First-principles data

Si on Se's site in free-standing monolayer 1T-HfSe2; r2SCAN+rVV10 (remark: depends on the cell's size; such values missed their lab check); transition level above valence band (0/-1): 0.64 eV; transition level below conduction band (0/-1): 0.31 eV; transition level relative to the vacuum level (0/-1): -5.26 eV
Al3N4Y in Cm, vanadium substitutional on Al, ordered alloy, Wyckoff position 2a, coordinated by 4 N at an average distance of 1.95 Å; HSE06 (remark: less sure for a partly filled d or f shell; the host's gap may be too narrow; this method missed its lab check); transition level above valence band (+2/+1): 1.27 eV; transition level below conduction band (+2/+1): 2.46 eV; transition level above valence band (+1/0): 1.90 eV; transition level below conduction band (+1/0): 1.83 eV; transition level above valence band (0/-1): 3.53 eV; transition level below conduction band (0/-1): 0.20 eV
ferroelectric o-phase (Pca21) HfO2 (001) layer between two grounded Mo (110) contacts, 8 cation planes thick, bcc Mo strained to fit the film, abrupt single-domain model, polarization counted from cubic fluorite, with 1/2 H added for each outermost cation at its top interface, at the top electrode; RPBE on r2SCAN+rVV10 geometries (remark: the same calculation in r2SCAN+rVV10 missed its lab check; includes any change in the interface's bonding); change in the electron barrier on polarization switching (pointing away from the electrode minus toward it): -0.43 eV
a-InGaZnO (In:Ga:Zn = 2:1:3), O atom (bonded to 1 In, 1 Ga and 2 Zn; 2.79 Å from the defect) at an O vacancy holding one H (charge +1; as H on metal; the missing O was bonded to 1 In, 1 Ga and 1 Zn; nearest metals Zn at 1.9 Å, In at 2.2 Å, In at 3.0 Å, Zn at 3.1 Å and Zn at 3.1 Å); r2SCAN (remark: such values missed their lab check; a learned potential made the glass; includes a lasting rearrangement of the glass); quadrupole coupling C_Q of ¹⁷O: 1.02 MHz; field-gradient asymmetry η: 0.34